Simulation summary

formula  case  functional  remark  result
F-decorated V_N near the interface between Si3N4 and the polar GaN surfaces  5.1 Å into the amorphous Si3N4 from interface 1, the Ga face, (0001), of GaN against Si3N4  HISS  one site in one model; includes a wider rearrangement of the stack; not checked against measurements  energy of reaction for passivation, with the atomic chemical potential fixed by F2 molecules and E_F at the centre of the GaN band gap (negative if energy is released) -3.26 eV; ΔE_pass for HF → 1/2 H2 passivation (exothermic < 0), E_F at midgap of GaN -0.22 eV
gas-phase dissociative electron attachment e⁻ + WCl5(NHtBu) → WCl5 + NHtBu⁻  -  ωB97M-V//ωB97X-D3(BJ)  not checked against measurements  thermochemical threshold at 0 K 1.26 eV
one adsorbed tungsten atom at a step with a triangular microfacet (B type) on the (0001) surface of magnesium  -  transition-state theory on r2SCAN+rVV10  this method missed its lab check on barriers; the search for paths was incomplete; the adatom is metastable, as it's lower once it enters or rearranges the surface; a saddle lies slightly off the traced path; functionals disagree on its spin; only a scale, as the barrier is under 3 kT  k_terrace per path for hopping (T = 25 °C) 7.1e+10 s⁻¹; k_terrace per path for hopping (T = 100 °C) 1.2e+11 s⁻¹; k_terrace per path for hopping (T = 250 °C) 2.4e+11 s⁻¹; k_terrace per path for hopping (T = 400 °C) 3.4e+11 s⁻¹
the gas-phase protolysis Nb(CH3O)5 + HCl → Nb(CH3O)4Cl + CH3OH  -  ωB97M-V//ωB97X-D3(BJ)  this method missed its lab check on transition metals' reaction enthalpies  ΔH_r(T = 298 K) -33.2 kJ mol⁻¹; ΔG_rxn (100 °C, 1 bar) -37.7 kJ mol⁻¹; ΔG_rxn (200 °C, 1 bar) -39.1 kJ mol⁻¹; ΔG_rxn (300 °C, 1 bar) -40.4 kJ mol⁻¹; ΔG_rxn (400 °C, 1 bar) -41.7 kJ mol⁻¹